DFT results

TiTaW2Co12 (Amm2) was studied in SOGGA11, where its density of states within about 0.4 eV of the Fermi energy equals 0.987 states/eV per atom.
Within r2SCAN, Cd_{In} in In1 La4 Rh1 (C2/c) (1 of 4 replaced) is found to have a density of states within about 0.4 eV of the Fermi energy of 0.968 states/eV per atom.
Within HSE06, a (100)-oriented Hg3 Se4 Sn1 surface (I4̄2m) (12.5 Å slab) is found to have an electron affinity χ of 4.10 eV.
Within MACE-MPA-0 (machine-learned potential), Al_{Pt} in Nb1 Pt1 S6 Sn1 (P3m1) (1 of 4 replaced) (remark: doubtful: it includes the strain energy of another functional's geometry) is found to have a substitution energy E_sub of -0.87 eV.